DFT results

Compound  Symmetry  Case  Method  Result
tetragonal PbTiO3  P4mm  S on O's site, on the 1b site with 1 Ti neighbours at a mean 1.76 Å  DFT-r2SCAN  r_min(S–O), charge state q = +6 1.52 Å; S displacement from the ideal lattice site, charge state +6 2.06 Å
beta-Ga2O3  C2/m  S on O's site, on the 4i site with 3 Ga neighbours at a mean 1.91 Å  DFT-r2SCAN  r_min(S–O), charge state q = +6 1.53 Å; S displacement from the ideal lattice site, charge state +6 1.73 Å; r_min(S–O), charge state q = +2 1.68 Å; S displacement from the ideal lattice site, charge state +2 0.70 Å; r_min(S–Ga), charge state q = 0 2.18 Å; S displacement from the ideal lattice site, charge state 0 0.44 Å